{"formula": "Mo(NMe2)4 adsorbed on hydroxylated monoclinic HfO2(-111), with 2.3 terminal OH and 2.3 bridging OH per nm²", "case": "coverage 0.76 per nm², intact", "xc": "r2SCAN+rVV10", "remark": "not fully relaxed", "shortest N_ads–Hf_surf bond distance [Å]": 2.35, "shortest Mo_ads–O_surf bond distance [Å]": 2.30, "largest-magnitude change in Mo-N bond length on adsorption (signed) [Å]": 0.241, "largest-magnitude change in C-N bond length on adsorption (signed) [Å]": 0.022, "largest-magnitude change in C-H bond length on adsorption (signed) [Å]": -0.010}